Computed values

We ran LAK + Boltzmann transport with a constant relaxation time on Li5Sn2 (R-3m) (r2SCAN structure) (remark: the same calculation in r2SCAN missed its lab check on Hall coefficients for a constant mean free path) and found that its ordinary Hall effect (OHE) coefficient in a weak a-axis magnetic field at 295 K (negative for electrons) is 3.98 ×10⁻¹⁰ m³/C, its 295 K low-field ordinary Hall coefficient (B along c, electrons negative, holes positive) is 3.19 ×10⁻¹⁰ m³/C and its ordinary RH at 295 K (low-field limit, directional average, negative if electron-like) is 3.72 ×10⁻¹⁰ m³/C.
We ran r2SCAN + Boltzmann transport with electron-phonon scattering on CsCl-type RhGa (remark: this method missed its lab check on Hall coefficients for a constant mean free path) and found that its ordinary low-field Hall coefficient RH at 295 K (negative for electrons) is 1.41 ×10⁻¹⁰ m³/C and its Hall mobility limited by electron-phonon scattering at T = 295 K is 12 cm² V⁻¹ s⁻¹.
When AuCd3 (P63cm, hexagonal) (r²SCAN geometry) is calculated with LAK + Boltzmann transport with a constant mean free path (remark: the same calculation in r2SCAN missed its lab check), the ordinary Hall effect (OHE) coefficient in a weak a-axis magnetic field at 295 K (negative for electrons) is 3.13 ×10⁻¹⁰ m³/C, the 295 K low-field ordinary Hall coefficient (B along c, electrons negative, holes positive) is -2.41 ×10⁻¹⁰ m³/C and the ordinary RH at 295 K (low-field limit, directional average, negative if electron-like) is 1.28 ×10⁻¹⁰ m³/C.
When Li2Ca (Fd-3m, cubic) (r²SCAN geometry) is calculated with PBEsol + Boltzmann transport with a constant relaxation time (remark: the same calculation in r2SCAN missed its lab check on Hall coefficients for a constant mean free path), the ordinary low-field Hall coefficient RH at 295 K (negative for electrons) is -1.69 ×10⁻¹⁰ m³/C.
We ran HSE06 + Boltzmann transport with a constant mean free path on YAgSn (P63mc, hexagonal) (r²SCAN geometry) (remark: the same calculation in r2SCAN missed its lab check; the mean Hall coefficient's sign depends on the scattering that is assumed; so anisotropic that a polycrystal's value can lie far from the mean) and found that its ordinary Hall effect (OHE) coefficient in a weak a-axis magnetic field at 295 K (negative for electrons) is -36.5 ×10⁻¹⁰ m³/C, its 295 K low-field ordinary Hall coefficient (B along c, electrons negative, holes positive) is 6.11 ×10⁻¹⁰ m³/C and its ordinary RH at 295 K (low-field limit, directional average, negative if electron-like) is -22.3 ×10⁻¹⁰ m³/C.
When L12 ScPt3 (r²SCAN geometry) is calculated with PBEsol + Boltzmann transport with a constant mean free path (remark: the same calculation in r2SCAN missed its lab check), the ordinary low-field Hall coefficient RH at 295 K (negative for electrons) is 2.72 ×10⁻¹⁰ m³/C.
When TiCu3 (Pmmn) (r2SCAN structure, axes a < c < b) is calculated with PBEsol + Boltzmann transport with a constant relaxation time (remark: the same calculation in r2SCAN missed its lab check on Hall coefficients for a constant mean free path; the mean Hall coefficient's sign depends on the scattering that is assumed; so anisotropic that a polycrystal's value can lie far from the mean), the ordinary Hall effect (OHE) coefficient in a weak a-axis magnetic field at 295 K (negative for electrons) is -1.77 ×10⁻¹⁰ m³/C, the weak-field ordinary Hall coefficient at 295 K with the magnetic field along the b axis is -0.378 ×10⁻¹⁰ m³/C, the 295 K low-field ordinary Hall coefficient (B along c, electrons negative, holes positive) is -0.453 ×10⁻¹⁰ m³/C and the ordinary RH at 295 K (low-field limit, directional average, negative if electron-like) is -0.868 ×10⁻¹⁰ m³/C.
We ran HSE06 + Boltzmann transport with a constant relaxation time on Cu4Al (P213, cubic) (r²SCAN geometry) (remark: the same calculation in r2SCAN missed its lab check on Hall coefficients for a constant mean free path; the mean Hall coefficient's sign depends on the scattering that is assumed) and found that its ordinary low-field Hall coefficient RH at 295 K (negative for electrons) is -1.57 ×10⁻¹⁰ m³/C.
We ran r2SCAN + Boltzmann transport with electron-phonon scattering on bcc Li (remark: this method missed its lab check on Hall coefficients for a constant mean free path) and found that its ordinary low-field Hall coefficient RH at 295 K (negative for electrons) is -1.43 ×10⁻¹⁰ m³/C and its Hall mobility limited by electron-phonon scattering at T = 295 K is 15 cm² V⁻¹ s⁻¹.
When ScAu (Pm-3m, cubic) (r²SCAN geometry) is calculated with r2SCAN + Boltzmann transport with a constant mean free path (remark: this method missed its lab check; the lattice has imaginary phonons at 295 K in one or more functionals), the ordinary low-field Hall coefficient RH at 295 K (negative for electrons) is 0.582 ×10⁻¹⁰ m³/C.
When Ti2AlC MAX phase (P63/mmc) (r2SCAN structure) is calculated with HSE06 + Boltzmann transport with a constant relaxation time (remark: the same calculation in r2SCAN missed its lab check on Hall coefficients for a constant mean free path; so anisotropic that a polycrystal's value can lie far from the mean), the ordinary Hall effect (OHE) coefficient in a weak a-axis magnetic field at 295 K (negative for electrons) is -6.57 ×10⁻¹⁰ m³/C, the 295 K low-field ordinary Hall coefficient (B along c, electrons negative, holes positive) is 1.22 ×10⁻¹⁰ m³/C and the ordinary RH at 295 K (low-field limit, directional average, negative if electron-like) is -3.97 ×10⁻¹⁰ m³/C.
When Lu2Ir3Si5 (Ibam, orthorhombic) (geometry optimized at the r²SCAN level, axis convention c < a < b) is calculated with LAK + Boltzmann transport with a constant relaxation time (remark: the same calculation in r2SCAN missed its lab check on Hall coefficients for a constant mean free path), the ordinary Hall effect (OHE) coefficient in a weak a-axis magnetic field at 295 K (negative for electrons) is 8.96 ×10⁻¹⁰ m³/C, the weak-field ordinary Hall coefficient at 295 K with the magnetic field along the b axis is -1.97 ×10⁻¹⁰ m³/C, the 295 K low-field ordinary Hall coefficient (B along c, electrons negative, holes positive) is 5.63 ×10⁻¹⁰ m³/C and the ordinary RH at 295 K (low-field limit, directional average, negative if electron-like) is 4.21 ×10⁻¹⁰ m³/C.
When LaRh3 (R-3m, rhombohedral) (r²SCAN geometry) is calculated with HSE06 + Boltzmann transport with a constant mean free path (remark: the same calculation in r2SCAN missed its lab check), the ordinary Hall effect (OHE) coefficient in a weak a-axis magnetic field at 295 K (negative for electrons) is 0.388 ×10⁻¹⁰ m³/C, the 295 K low-field ordinary Hall coefficient (B along c, electrons negative, holes positive) is 1.11 ×10⁻¹⁰ m³/C and the ordinary RH at 295 K (low-field limit, directional average, negative if electron-like) is 0.627 ×10⁻¹⁰ m³/C.
When perovskite Ti3AlC (r²SCAN geometry) is calculated with PBEsol + Boltzmann transport with a constant mean free path (remark: the same calculation in r2SCAN missed its lab check; the lattice has imaginary phonons at 295 K in one or more functionals), the ordinary low-field Hall coefficient RH at 295 K (negative for electrons) is 2.13 ×10⁻¹⁰ m³/C.
We ran r2SCAN with spin–orbit coupling + Boltzmann transport with a constant relaxation time on MoRhP (Pnma, orthorhombic) (r2SCAN-relaxed structure, b < a < c) (remark: the same calculation in r2SCAN missed its lab check on Hall coefficients for a constant mean free path; the mean Hall coefficient's sign depends on the scattering that is assumed; so anisotropic that a polycrystal's value can lie far from the mean) and found that its ordinary Hall effect (OHE) coefficient in a weak a-axis magnetic field at 295 K (negative for electrons) is 14.7 ×10⁻¹⁰ m³/C, its weak-field ordinary Hall coefficient at 295 K with the magnetic field along the b axis is -11.7 ×10⁻¹⁰ m³/C, its 295 K low-field ordinary Hall coefficient (B along c, electrons negative, holes positive) is 6.68 ×10⁻¹⁰ m³/C and its ordinary RH at 295 K (low-field limit, directional average, negative if electron-like) is 3.22 ×10⁻¹⁰ m³/C.
We ran r2SCAN with spin–orbit coupling + Boltzmann transport with a constant mean free path on YPdGa2 (Cmcm, orthorhombic) (r²SCAN meta-GGA geometry, axes labelled b, c, a from longest to shortest) (remark: the same calculation in r2SCAN missed its lab check) and found that its ordinary Hall effect (OHE) coefficient in a weak a-axis magnetic field at 295 K (negative for electrons) is 3.24 ×10⁻¹⁰ m³/C, its weak-field ordinary Hall coefficient at 295 K with the magnetic field along the b axis is 5.72 ×10⁻¹⁰ m³/C, its 295 K low-field ordinary Hall coefficient (B along c, electrons negative, holes positive) is 3.59 ×10⁻¹⁰ m³/C and its ordinary RH at 295 K (low-field limit, directional average, negative if electron-like) is 4.19 ×10⁻¹⁰ m³/C.
When CaPd2P2 (I4/mmm, tetragonal) (r²SCAN geometry) is calculated with PBEsol + Boltzmann transport with a constant mean free path (remark: the same calculation in r2SCAN missed its lab check; the mean Hall coefficient's sign depends on the scattering that is assumed), the ordinary Hall effect (OHE) coefficient in a weak a-axis magnetic field at 295 K (negative for electrons) is -0.027 ×10⁻¹⁰ m³/C, the 295 K low-field ordinary Hall coefficient (B along c, electrons negative, holes positive) is 0.481 ×10⁻¹⁰ m³/C and the ordinary RH at 295 K (low-field limit, directional average, negative if electron-like) is 0.143 ×10⁻¹⁰ m³/C.
We ran HSE06 + Boltzmann transport with a constant relaxation time on Y3Pd2 (R-3, rhombohedral) (r²SCAN geometry) (remark: the same calculation in r2SCAN missed its lab check on Hall coefficients for a constant mean free path; a lower, magnetic state may exist) and found that its ordinary Hall effect (OHE) coefficient in a weak a-axis magnetic field at 295 K (negative for electrons) is -3.27 ×10⁻¹⁰ m³/C, its 295 K low-field ordinary Hall coefficient (B along c, electrons negative, holes positive) is -0.849 ×10⁻¹⁰ m³/C and its ordinary RH at 295 K (low-field limit, directional average, negative if electron-like) is -2.46 ×10⁻¹⁰ m³/C.
When Hg3Tl (Pm-3m, cubic) (r²SCAN geometry) is calculated with HSE06 + Boltzmann transport with a constant relaxation time (remark: the same calculation in r2SCAN missed its lab check on Hall coefficients for a constant mean free path), the ordinary low-field Hall coefficient RH at 295 K (negative for electrons) is -4.34 ×10⁻¹⁰ m³/C.
When YSn2 (Cmcm, orthorhombic) (geometry optimized at the r²SCAN level, axis convention c < a < b) is calculated with r2SCAN + Boltzmann transport with a constant relaxation time (remark: this method missed its lab check on Hall coefficients for a constant mean free path; the mean Hall coefficient's sign depends on the scattering that is assumed), the ordinary Hall effect (OHE) coefficient in a weak a-axis magnetic field at 295 K (negative for electrons) is -1.01 ×10⁻¹⁰ m³/C, the weak-field ordinary Hall coefficient at 295 K with the magnetic field along the b axis is -0.895 ×10⁻¹⁰ m³/C, the 295 K low-field ordinary Hall coefficient (B along c, electrons negative, holes positive) is -0.984 ×10⁻¹⁰ m³/C and the ordinary RH at 295 K (low-field limit, directional average, negative if electron-like) is -0.964 ×10⁻¹⁰ m³/C.
We ran LAK + Boltzmann transport with a constant mean free path on Ta2Si (I4/mcm, tetragonal) (r²SCAN geometry) (remark: the same calculation in r2SCAN missed its lab check) and found that its ordinary Hall effect (OHE) coefficient in a weak a-axis magnetic field at 295 K (negative for electrons) is 0.413 ×10⁻¹⁰ m³/C, its 295 K low-field ordinary Hall coefficient (B along c, electrons negative, holes positive) is -3.21 ×10⁻¹⁰ m³/C and its ordinary RH at 295 K (low-field limit, directional average, negative if electron-like) is -0.797 ×10⁻¹⁰ m³/C.
When SrGaGe (P63/mmc) (r2SCAN structure) is calculated with r2SCAN + Boltzmann transport with a constant relaxation time (remark: this method missed its lab check on Hall coefficients for a constant mean free path; the mean Hall coefficient's sign depends on the scattering that is assumed), the ordinary Hall effect (OHE) coefficient in a weak a-axis magnetic field at 295 K (negative for electrons) is -3.83 ×10⁻¹⁰ m³/C, the 295 K low-field ordinary Hall coefficient (B along c, electrons negative, holes positive) is -2.80 ×10⁻¹⁰ m³/C and the ordinary RH at 295 K (low-field limit, directional average, negative if electron-like) is -3.49 ×10⁻¹⁰ m³/C.
When ScRe2 (P63/mmc, hexagonal) (r²SCAN geometry) is calculated with r2SCAN with spin–orbit coupling + Boltzmann transport with a constant mean free path (remark: the same calculation in r2SCAN missed its lab check; the mean Hall coefficient's sign depends on the scattering that is assumed), the ordinary Hall effect (OHE) coefficient in a weak a-axis magnetic field at 295 K (negative for electrons) is -0.087 ×10⁻¹⁰ m³/C, the 295 K low-field ordinary Hall coefficient (B along c, electrons negative, holes positive) is 2.10 ×10⁻¹⁰ m³/C and the ordinary RH at 295 K (low-field limit, directional average, negative if electron-like) is 0.642 ×10⁻¹⁰ m³/C.
We ran HSE06 + Boltzmann transport with a constant mean free path on Ir2ZnB2 (I4/mmm, tetragonal) (r²SCAN geometry) (remark: the same calculation in r2SCAN missed its lab check; so anisotropic that a polycrystal's value can lie far from the mean) and found that its ordinary Hall effect (OHE) coefficient in a weak a-axis magnetic field at 295 K (negative for electrons) is 47.1 ×10⁻¹⁰ m³/C, its 295 K low-field ordinary Hall coefficient (B along c, electrons negative, holes positive) is -6.83 ×10⁻¹⁰ m³/C and its ordinary RH at 295 K (low-field limit, directional average, negative if electron-like) is 29.1 ×10⁻¹⁰ m³/C.
We ran LAK + Boltzmann transport with a constant relaxation time on Pt8In2As (P4/mmm) (r2SCAN structure) (remark: the same calculation in r2SCAN missed its lab check on Hall coefficients for a constant mean free path) and found that its ordinary Hall effect (OHE) coefficient in a weak a-axis magnetic field at 295 K (negative for electrons) is 5.14 ×10⁻¹⁰ m³/C, its 295 K low-field ordinary Hall coefficient (B along c, electrons negative, holes positive) is 8.87 ×10⁻¹⁰ m³/C and its ordinary RH at 295 K (low-field limit, directional average, negative if electron-like) is 6.38 ×10⁻¹⁰ m³/C.
We ran PBEsol + Boltzmann transport with a constant relaxation time on TiSnSb (Fddd) (r2SCAN structure, axes a < b < c) (remark: the same calculation in r2SCAN missed its lab check on Hall coefficients for a constant mean free path; the mean Hall coefficient's sign depends on the scattering that is assumed) and found that its ordinary Hall effect (OHE) coefficient in a weak a-axis magnetic field at 295 K (negative for electrons) is -1.65 ×10⁻¹⁰ m³/C, its weak-field ordinary Hall coefficient at 295 K with the magnetic field along the b axis is -9.27 ×10⁻¹⁰ m³/C, its 295 K low-field ordinary Hall coefficient (B along c, electrons negative, holes positive) is -3.18 ×10⁻¹⁰ m³/C and its ordinary RH at 295 K (low-field limit, directional average, negative if electron-like) is -4.70 ×10⁻¹⁰ m³/C.
We ran r2SCAN with spin–orbit coupling + Boltzmann transport with a constant relaxation time on Ta3B2 (P4/mbm, tetragonal) (r²SCAN geometry) (remark: the same calculation in r2SCAN missed its lab check on Hall coefficients for a constant mean free path) and found that its ordinary Hall effect (OHE) coefficient in a weak a-axis magnetic field at 295 K (negative for electrons) is 1.39 ×10⁻¹⁰ m³/C, its 295 K low-field ordinary Hall coefficient (B along c, electrons negative, holes positive) is 2.94 ×10⁻¹⁰ m³/C and its ordinary RH at 295 K (low-field limit, directional average, negative if electron-like) is 1.91 ×10⁻¹⁰ m³/C.
When CrB-type HfPt (r²SCAN meta-GGA geometry, axes labelled b, c, a from longest to shortest) is calculated with r2SCAN with spin–orbit coupling + Boltzmann transport with a constant relaxation time (remark: the same calculation in r2SCAN missed its lab check on Hall coefficients for a constant mean free path; the lattice has imaginary phonons at 295 K in one or more functionals), the ordinary Hall effect (OHE) coefficient in a weak a-axis magnetic field at 295 K (negative for electrons) is -8.36 ×10⁻¹⁰ m³/C, the weak-field ordinary Hall coefficient at 295 K with the magnetic field along the b axis is -1.59 ×10⁻¹⁰ m³/C, the 295 K low-field ordinary Hall coefficient (B along c, electrons negative, holes positive) is -1.96 ×10⁻¹⁰ m³/C and the ordinary RH at 295 K (low-field limit, directional average, negative if electron-like) is -3.97 ×10⁻¹⁰ m³/C.
We ran LAK + Boltzmann transport with a constant mean free path on In2Bi (P63/mmc) (r2SCAN structure) (remark: the same calculation in r2SCAN missed its lab check; without dispersion, so weakly bound layers or chains may lie too far apart; a component's sign depends on the scattering that is assumed) and found that its ordinary Hall effect (OHE) coefficient in a weak a-axis magnetic field at 295 K (negative for electrons) is -5.08 ×10⁻¹⁰ m³/C, its 295 K low-field ordinary Hall coefficient (B along c, electrons negative, holes positive) is -2.21 ×10⁻¹⁰ m³/C and its ordinary RH at 295 K (low-field limit, directional average, negative if electron-like) is -4.12 ×10⁻¹⁰ m³/C.
We ran HSE06 + Boltzmann transport with a constant mean free path on SrPd5 (P6/mmm) (r2SCAN structure) (remark: the same calculation in r2SCAN missed its lab check; the mean Hall coefficient's sign depends on the scattering that is assumed) and found that its ordinary Hall effect (OHE) coefficient in a weak a-axis magnetic field at 295 K (negative for electrons) is 0.392 ×10⁻¹⁰ m³/C, its 295 K low-field ordinary Hall coefficient (B along c, electrons negative, holes positive) is 2.12 ×10⁻¹⁰ m³/C and its ordinary RH at 295 K (low-field limit, directional average, negative if electron-like) is 0.969 ×10⁻¹⁰ m³/C.
We ran r2SCAN with spin–orbit coupling + Boltzmann transport with a constant relaxation time on HfAuGa (P-6m2, hexagonal) (r²SCAN geometry) (remark: the same calculation in r2SCAN missed its lab check on Hall coefficients for a constant mean free path; the mean Hall coefficient's sign depends on the scattering that is assumed) and found that its ordinary Hall effect (OHE) coefficient in a weak a-axis magnetic field at 295 K (negative for electrons) is 18.8 ×10⁻¹⁰ m³/C, its 295 K low-field ordinary Hall coefficient (B along c, electrons negative, holes positive) is 44.3 ×10⁻¹⁰ m³/C and its ordinary RH at 295 K (low-field limit, directional average, negative if electron-like) is 27.3 ×10⁻¹⁰ m³/C.
When Hf3Ni2Si3 (Cmcm, orthorhombic) (r²SCAN geometry, a < b < c setting) is calculated with LAK + Boltzmann transport with a constant mean free path (remark: the same calculation in r2SCAN missed its lab check), the ordinary Hall effect (OHE) coefficient in a weak a-axis magnetic field at 295 K (negative for electrons) is -0.934 ×10⁻¹⁰ m³/C, the weak-field ordinary Hall coefficient at 295 K with the magnetic field along the b axis is 1.96 ×10⁻¹⁰ m³/C, the 295 K low-field ordinary Hall coefficient (B along c, electrons negative, holes positive) is 6.53 ×10⁻¹⁰ m³/C and the ordinary RH at 295 K (low-field limit, directional average, negative if electron-like) is 2.52 ×10⁻¹⁰ m³/C.